Computed values

## orthorhombic CuPS(0 1 0) (#62), t_film = 7.1 Å
r2SCAN+rVV10 results
surface energy per unit area: 0.71 J/m²

## Ca3InO (P63/mmc)
r2SCAN results
unit-cell edge length a: 6.895 Å
unit cell dimension c: 5.801 Å
ρ_calc: 3.491 g/cm^3
average nearest-neighbor distance ⟨d_NN⟩: 2.592 Å
closest atom–atom distance: 2.378 Å

## Ta3W3Mo (Cm), Nb substituting for W (site 1 of 3), 1 in 12
HSE06 results
average DOS within approximately ±0.4 eV of the Fermi level: 0.575 states/eV per atom

## tetragonal Ru₂PtCuAl₂(1 1 0) (#123), t_film = 6.4 Å
HSE06 results
work function φ: 4.81 eV

## orthorhombic potassium aurate(III) (#63), (1 0 0) surface plane, t_film = 8.7 Å
HSE06 results
calculated energy band gap: 2.86 eV

## hexagonal Bi₂Ge₃O₉ (#176), Mg on the Bi site (Mg(Bi)), 1/4 substitution
DD-r2SCANH results
calculated largest gap near E_F: 4.550 eV
calculated electronic gap between occupied and empty levels: 0.314 eV
maximum local spin moment: 0.149 Bohr magnetons

## tetragonal Sn₂TiO₄ (#135), Ga on the Sn site (Ga(Sn)), 1/8 substitution
r2SCAN results
net spin magnetisation per cell: 1 Bohr magnetons
maximum local spin moment: 0.144 Bohr magnetons

## tetragonal ThIrSi₃(1 0 0) (#107), t_film = 4.2 Å
TASK results
work function φ: 4.18 eV

## NiAs-type TiSe (P63/mmc), (11-20) surface, 8.4 Å film
v2-sregTM results
calculated energy band gap: 0.00 eV

## WSnF5 (C2/c)
PBEsol results
bulk elastic modulus: 31 GPa

## orthorhombic LaY₂RhPd₂Sn₃(0 1 0) (#38), t_film = 12.9 Å
PBEsol results
average DOS within approximately ±0.2 eV of the Fermi level: 0.541 states/eV per atom

## Ag₂ZnAlF₇ weberite, Hg on the Ag site (Hg(Ag)) (8-fold site), 1/8 substitution
HSE06 results
remark: doubtful: a hybrid seldom loses a moment, so this one has probably kept a false state from its start
calculated largest gap near E_F: 1.952 eV
calculated electronic gap between occupied and empty levels: 0.000 eV
net spin magnetisation per cell: 0.000 Bohr magnetons
maximum local spin moment: 0.000 Bohr magnetons